Computed values

[PBEsol on HSE06 geometries] MgO in Fm-3m, Ag on Mg's site, charge +1, spin 1, about Oh symmetry, nucleus: Mg with 6 O at 2.08 to 2.13 Å, 3.01 Å from the atom with the most spin, mean of 12 alike (remark: the sign means little, as η is near 1): CQ(²⁵Mg) = -1.30 MHz